formula & symmetry & case & expt. & theory & remark & surface energy [J m-2] \\
\hline
ordered PbS$_{0.8}$Te$_{0.2}$ (110) & C2/m & 8.2 Å thick & - & PW91 & doubtful: it includes the strain energy of another functional's geometry & 0.30 \\
TiNbO4 & I-4m2 & (100) surface, 5.9 Å film & - & BLYP & doubtful: it includes the strain energy of another functional's geometry & 0.62 \\
Ta$_{2}$O$_{5}$ (010) & Cmmm & 13.0 Å thick & - & MACE-MPA-0 (machine-learned potential) & - & 0.69 \\
Ga3PAsSb & P3m1 & (11-20) surface, 8.1 Å film & - & PET-OMat-S (machine-learned potential) & - & 0.46 \\
MgPb (110) & P4/mmm & 10.4 Å thick & - & PBEsol & doubtful: it includes the strain energy of another functional's geometry & 0.53 \\
rock-salt CdO (001) & - & 4.7 Å thick & CdO (Fm-3m): mean surface energy = 0.5 J/m² (rough surface enthalpy from heat of dissolution of powder, heat of solution calorimetry) & AM05 & doubtful: it includes the strain energy of another functional's geometry & 0.70 \\
Au$_{2}$InSb (100) & P2$_{1}$/m & 11.2 Å thick & - & WC & doubtful: it includes the strain energy of another functional's geometry & 0.61 \\
SnAl$_{2}$ (11$\bar{2}$0) & P6$_{2}$22 & 11.2 Å thick & - & PBE+D3(BJ) & doubtful: it includes the strain energy of another functional's geometry & 0.74 \\